Computed values

Calculations on InScO3 (space group R3c) with HSE06+BSE yield a RI at 589 nm (incl. excitons) of 2.220.

Experiment gives unstrained HfO2 (phase not stated) a refractive index of 1.95 (infrared). Calculations on hafnium(IV) oxide (space group P4_2/nmc, no. 137) (-1% uniaxial strain along [110]) with HSE06+BSE yield a RI at 589 nm (incl. excitons) of 2.249.

Calculations on ordered Sr0.25Ca0.75O (space group Pm-3m, no. 221) (+2% biaxial strain in the (001) plane) with HSE06+BSE yield a RI at 589 nm (incl. excitons) of 2.017.

With G0W0+BSE, we obtain for ordered In0.25Ga0.25Al0.5N (space group C2/m, no. 12) a RI at 589 nm (incl. excitons) of 2.513.

With HSE06+BSE, we obtain for Cs2NaAsCl6 (space group Fm-3m) a RI at 589 nm (incl. excitons) of 2.088.

When Lu2Si2O7 (C2/m) is measured, the refractive index is 1.74 (Ce-doped). Calculations on beta-lutetium disilicate with HSE06+BSE yield a RI at 589 nm (incl. excitons) of 1.825.

With HSE06+BSE, we obtain for YHS2 (space group Pmn21) a RI at 589 nm (incl. excitons) of 2.443.

Calculations on cadmium hafnate (space group R-3, no. 148) with HSE06+BSE yield a RI at 589 nm (incl. excitons) of 2.188.

With HSE06+BSE, we obtain for CaZrGeO5 (space group C2/c, no. 15) (-1.6% biaxial strain in the (001) plane) a RI at 589 nm (incl. excitons) of 2.008.

Calculations on ordered Mg1.5Zn0.5SnO4 (space group R-3m, no. 166) with HSE06+BSE yield a RI at 589 nm (incl. excitons) of 2.024.

With HSE06+BSE, we obtain for LiGaSSe (space group I212121) (-2% biaxial strain in the (010) plane) a RI at 589 nm (incl. excitons) of 2.573.

Calculations on CdMg2O3 (space group P-3m1) with HSE06+BSE yield a RI at 589 nm (incl. excitons) of 2.066.

With HSE06+BSE, we obtain for MgY2SiO6 (space group R-3, no. 148) a RI at 589 nm (incl. excitons) of 2.077.

Calculations on ZrSnO4 (space group Cmmm) with HSE06+BSE yield a RI at 589 nm (incl. excitons) of 2.170.

Experimentally, Ge2N2O (phase not stated) has a refractive index of 1.8 (film, GeO2 layer nitrided by long ammonia anneal). With HSE06+BSE, we obtain for Ge2N2O (space group Cmc2_1, no. 36) (+1% uniaxial strain along [010]) a RI at 589 nm (incl. excitons) of 2.080.

With HSE06+BSE, we obtain for triclinic CaGe2O5 (-2% biaxial strain in the (100) plane) a RI at 589 nm (incl. excitons) of 1.894.

With HSE06+BSE, we obtain for strontium zirconium trioxide (space group C2/m, no. 12) a RI at 589 nm (incl. excitons) of 2.056.

Calculations on Ga3AlN4 (space group I-42m) with HSE06+BSE yield a RI at 589 nm (incl. excitons) of 2.353.

In experiments on unstrained BN (zincblende, F-43m), the refractive index is 2.1. With HSE06+BSE, we obtain for BN (space group F-43m) (+2.4% uniaxial strain along [001]) a RI at 589 nm (incl. excitons) of 2.255.

Calculations on HfSnO4 (space group C2/c, no. 15) (+0.75% biaxial strain in the (100) plane) with HSE06+BSE yield a RI at 589 nm (incl. excitons) of 2.203.

Calculations on Ba2ZrPbO6 (space group Fm-3m, no. 225) (+1% uniaxial strain along [111]) with HSE06+BSE yield a RI at 589 nm (incl. excitons) of 2.233.

With G0W0+BSE, we obtain for strontium thioaluminate (space group I422, no. 97) (on the lattice of BaAl2S4) a RI at 589 nm (incl. excitons) of 2.154.

Calculations on ordered Na0.5Li1.5Se (space group P-4m2, no. 115) (on the lattice of NaLi3S2) with HSE06+BSE yield a RI at 589 nm (incl. excitons) of 2.365.

With HSE06+BSE, we obtain for scheelite-type lutetium orthoarsenate a RI at 589 nm (incl. excitons) of 1.990.

Calculations on Pb2CdO2I2 (space group C2/m, no. 12) with G0W0+BSE yield a RI at 589 nm (incl. excitons) of 2.797.

Calculations on GaSiO3 (space group P-31m, no. 162) (+2.25% shear strain between [0001] and [11-20]) with HSE06+BSE yield a RI at 589 nm (incl. excitons) of 1.939.

Calculations on magnesium germanium nitride (space group R-3m, no. 166) (+3% biaxial strain in the (10-10) plane, other dimensions held) with HSE06+BSE yield a RI at 589 nm (incl. excitons) of 2.610.

In the lab, unstrained MgSe (phase not stated) shows a refractive index of 2.44 (at 589 nm). Calculations on zinc blende magnesium selenide (space group F-43m, no. 216) (-1.5% biaxial strain in the (001) plane) with HSE06+BSE yield a RI at 589 nm (incl. excitons) of 2.448.

With HSE06+BSE, we obtain for γ-GeSi2N4 (at 7.5 GPa) a RI at 589 nm (incl. excitons) of 2.309.

Calculations on ScInAl2O6 (space group P-3m1) (at 12 GPa) with HSE06+BSE yield a RI at 589 nm (incl. excitons) of 1.974.

Calculations on dicalcium stannate (space group Pbam, no. 55) (+1.5% biaxial strain in the (001) plane) with HSE06+BSE yield a RI at 589 nm (incl. excitons) of 2.025.

Experimentally, ZrO2 (tetragonal, P42/nmc) has a refractive index of 2.05 (film, visible region, approximate). With HSE06+BSE, we obtain for zirconium(IV) oxide (space group P4_2/nmc, no. 137) (at 5 GPa) a RI at 589 nm (incl. excitons) of 2.341.